Calculations on a free-standing (112) film of 8 cation layers cut from tetragonal (P42/nmc) ZrO2 (indexed on a 3.6 × 3.6 × 5.2 Å cell, with 3 × (O replaced by NH) on each face per 37 Å² cell) with r²SCAN+rVV10 (remark: not checked against measurements) yield a mean bond length of N bound to 4 cations (inside the film) of 2.17 Å and a mean Bader charge of N bound to 4 cations (inside the film) of -1.68 e. With r²SCAN+rVV10, we obtain for a free-standing (001) film of 6 cation layers cut from polar orthorhombic (Pca21) Hf0.5Zr0.5O2 (polar axis c, Hf and Zr in alternate planes, with 2 × (O replaced by NH) on each face per 26 Å² cell, faces named by its polarization as cut) (remark: not checked against measurements; the film left that phase as it relaxed, and what it became depends on the search) a mean bond length of N bound to 4 cations (at the polarization's positive face) of 2.19 Å, a mean Bader charge of N bound to 4 cations (at the polarization's positive face) of -1.71 e, a mean bond length of NH2 bound to 2 cations (at the polarization's positive face) of 2.34 Å, a mean Bader charge of NH2 bound to 2 cations (at the polarization's positive face) of -0.68 e, a mean bond length of O bound to 2 cations (at the polarization's positive face) of 2.02 Å and a mean Bader charge of O bound to 2 cations (at the polarization's positive face) of -1.29 e. With r²SCAN+rVV10, we obtain for a freestanding HfO2 membrane with (101) faces and 5 cation layers, derived from the tetragonal P42/nmc polymorph (Miller indices based on a 3.6 × 3.6 × 5.2 Å unit cell, replacement of 3 O with 2 N, 1 such per 45 Å² cell on each surface) (remark: not checked against measurements; it may have no barrier to the lower form; only metastable) a mean bond length of N bound to 4 cations (at the surface) of 2.13 Å, a mean Bader charge of N bound to 4 cations (at the surface) of -1.70 e, a mean bond length of O bound to 2 cations (at the surface) of 1.99 Å, a mean Bader charge of O bound to 2 cations (at the surface) of -1.30 e, a mean bond length of O bound to 3 cations (at the surface) of 2.17 Å and a mean Bader charge of O bound to 3 cations (at the surface) of -1.35 e. With r²SCAN+rVV10, we obtain for an unsupported (0001) nanosheet of 6 cation layers taken from the wurtzite polymorph of AlN (P6_3mc) (2×2 supercell, 3 NH2⁻ adsorbed on the positive surface and as many H⁺ on the negative surface per 33 Å² cell) (remark: not checked against measurements) a mean bond length of N bound to 4 cations (at the polarization's positive face) of 1.90 Å, a mean Bader charge of N bound to 4 cations (at the polarization's positive face) of -2.40 e, a mean bond length of NH2 bound to 1 cation (at the polarization's positive face) of 1.84 Å, a mean Bader charge of NH2 bound to 1 cation (at the polarization's positive face) of -0.81 e, a mean bond length of NH2 bound to 2 cations (at the polarization's positive face) of 2.04 Å and a mean Bader charge of NH2 bound to 2 cations (at the polarization's positive face) of -0.83 e.